WSeTe, sheet
functional: PBEsol
calculated band gap: 1.50 eV

Cu, (001) film, ca. 11 Å thick, outermost copper exchanged for cobalt
functional: PBE
calculated band gap: 0.00 eV

monoclinic TiSnS<sub>4</sub> (space group C2/m, no. 12), sheet, 1L
functional: r2SCAN
calculated band gap: 0.30 eV

orthorhombic tridymite (SiO<sub>2</sub>) (space group C222<sub>1</sub>, no. 20), (110) slab, 4.4 Å thick film
functional: LDA
calculated band gap: 6.59 eV
measured: bulk SiO2 (quartz, P3121): band gap 9.0 eV (approximate)